{"formula": "gallium antimonide (GaSb)", "case": "(100) film, ~14 Å thick, outermost Sb replaced by P", "xc": "vdW-DF3-opt1", "computed electronic band gap [eV]": 0.00}
{"formula": "Zn5HgSe4Te2", "sg": "P31m, No. 157", "xc": "DFT-r2SCAN", "mh* (harmonic average over directions) [m₀]": 0.261, "formation energy referenced to the P31m phases of Hg3Se2Te and Zn3Se2Te [meV/atom]": 2.636}
{"formula": "Na2PuCl6", "sg": "C2/m, No. 12", "xc": "DFT-HSE06", "computed electronic band gap [eV]": 3.10}
{"formula": "CaPtZn3", "sg": "Cmcm, No. 63", "case": "(110)-oriented surface, 10.3 Å slab", "xc": "DFT-HSE06", "remark": "doubtful: it includes the strain energy of another functional's geometry", "surface energy γ [J/m^2]": 0.95}
{"formula": "Nb2Mo2CN3", "sg": "P3m1, No. 156", "xc": "optB88-vdW", "mean density of states in a window of roughly ±0.4 eV centred on EF [states/eV per atom]": 0.426}
{"formula": "NbMo", "sg": "Fd-3m", "xc": "DFT-HSE06", "computed electronic band gap [eV]": 0.00}
{"formula": "WRh3", "sg": "P6_3/mmc, No. 194", "case": "Zr atom occupying a W lattice site, 1/6 substitution", "xc": "DFT-r2SCAN", "remark": "doubtful: the average over energy may be far from the value at the Fermi level itself, and can even change the other way", "mean density of states in a window of roughly ±0.4 eV centred on EF [states/eV per atom]": 0.654}
{"formula": "Ga6N4PAs", "sg": "P3m1, No. 156", "case": "Fe atom occupying a Ga lattice site (site 5 of 6), 1/18 substitution", "xc": "DFT-r2SCAN", "remark": "doubtful: the moment doesn't fit the electron count, so bands are partly filled on this k-mesh", "net magnetic moment of the simulation cell (spin only) [Bohr magnetons]": 4.125, "largest local magnetic moment (spin contribution) [Bohr magnetons]": 3.656}
{"formula": "Ni5AlSe2", "sg": "I4/mmm", "case": "sheet, 2 layers", "xc": "vdW-DF3-opt1", "cleaving energy [J/m^2]": 0.38}
{"formula": "Ti2PtSi2", "sg": "P4/mbm, No. 127", "case": "(100)-oriented surface, 15.4 Å slab", "xc": "WC", "mean density of states in a window of roughly ±0.2 eV centred on EF [states/eV per atom]": 0.715}
{"formula": "FeRh4", "sg": "I4/mmm, No. 139", "xc": "DFT-r2SCAN", "remark": "not the ground state", "lattice parameter a [angstrom]": 2.708, "cell parameter along the c axis [angstrom]": 18.46, "density ρ [g/cm^3]": 11.46, "avg. NN distance rNN [angstrom]": 2.631, "minimum nearest-neighbour distance [angstrom]": 2.608}
{"formula": "WCrO4", "sg": "Cmmm, No. 65", "case": "Sb atom occupying a W lattice site, 1/4 substitution", "xc": "PBEsol+DMFT", "remark": "not the ground state", "largest local d moment surviving at long times in the paramagnet [Bohr magnetons]": 2.940, "maximum short-time (τ = 0) d-shell moment [Bohr magnetons]": 3.099}